First-principles data

## bare W(100), one impact of a neutral 8 eV He atom, incident along the normal, on a line that passes 1.86 Å from W at the top and 1.91 Å from W at the top, slab at 0 K
r²SCAN molecular dynamics results
remark: not checked against measurements; one trajectory, not a mean
number of target bonds broken and not re-formed: 0.00